First-principles data

GaAl₃Cd₂S₈ (space group C2)
functional: r²SCAN
shortest distance from Cd to its first shell of neighbours: 2.548 Å
longest distance from Cd to its first shell of neighbours: 2.551 Å